First-principles data

| crystal | space group | method | remark | energy of formation [eV per atom] | experimental value |
|---|---|---|---|---|---|
| Mg3Co2Y | P6/mmm | MACE-MPA-0 (machine-learned potential) | - | 0.12 | - |
| Mn2Co3Sn | P-3m1 | SCAN | doubtful: it includes the strain energy of another functional's geometry | -0.16 | - |
| PdTe | Fm-3m | optB88-vdW | - | -0.19 | PdTe (P63/mmc): formation enthalpy = -9 kcal/mol (298 K) |
| Ni5Bi3In4 | P3m1 | r²SCAN | - | 0.09 | - |
| Cs2HfI3Cl3 | Fmm2 | SevenNet-l3i5+D3(BJ) (machine-learned potential) | - | -1.86 | - |
| Pb5STe4 | R-3m | HSE06 | doubtful: it includes the strain energy of another functional's geometry | -0.47 | - |
| Co2MgB2 | I4/mmm | PBEsol | - | -0.34 | - |
| CuAu-ordered GaInP2 | P-4m2 | MACE-MPA-0 (machine-learned potential) | - | -0.31 | - |
| rock-salt TiC | Fm-3m | BLYP | - | -1.02 | formation enthalpy = -184.5 kJ/mol, or -0.9561 eV/atom (298 K) |
| Sn2Pb4Se5Te | P3m1 | LDA | - | -0.52 | - |
| NiLaBC | P4_1 | PBE | - | -0.35 | - |
| IrFeLaSi2 | I-4m2 | MACE-MPA-0 (machine-learned potential) | - | -0.85 | - |
| Sb2B2PAs3 | Cm | PET-OMat-S (machine-learned potential) | - | 0.12 | - |
| SnS (stannous sulfide) | Imm2 | HSE06 | doubtful: it includes the strain energy of another functional's geometry | -0.36 | SnS (Pnma): formation enthalpy = -100 kJ/mol (298 K) |
| LiH3NBr | P2_1 | OFR2 | doubtful: it includes the strain energy of another functional's geometry | -0.84 | - |
| WMoO6 | P4/nmm | PBEsol | - | -2.10 | - |
| CdCuF5 | C2/m | MS1 | doubtful: it includes the strain energy of another functional's geometry | -1.72 | - |
| C48H20I4 | P-1 | rVV10 | - | -0.05 | - |
| Nb2PtTe6 | C2/m | MS1 | doubtful: it includes the strain energy of another functional's geometry | -0.45 | - |
| Pt9FeMo2 | P4/mmm | r²SCAN+rVV10 | doubtful: it includes the strain energy of another functional's geometry | -0.21 | - |
| Mo2Ta | P6_3/mmc | LDA | doubtful: it includes the strain energy of another functional's geometry | 0.11 | - |
| In2GaPBi2 | I-4m2 | MACE-MPA-0 (machine-learned potential) | - | -0.03 | - |
| AlFeMn2Ta2 | Cmcm | r²SCAN | doubtful: it includes the strain energy of another functional's geometry | -0.18 | - |
| SiSn | P3m1 | r²SCAN | - | 0.15 | - |